DFT results

Calculations on YAgAu₂ (space group Pmmn) with r²SCAN yield a B_0 of 101 GPa. Calculations on La₅Ag₄Au (space group P4/mmm) with r²SCAN yield a B_0 of 58 GPa.